Computed values

crystal & method & remark & work per unit area to separate the interface into two free surfaces [J/m²] \\
\hline
Ti$_{5}$Si$_{4}$(001)/Rb$_{2}$O(100) interface & r²SCAN+rVV10 & this method failed a lab check: work of separation & 1.81 \\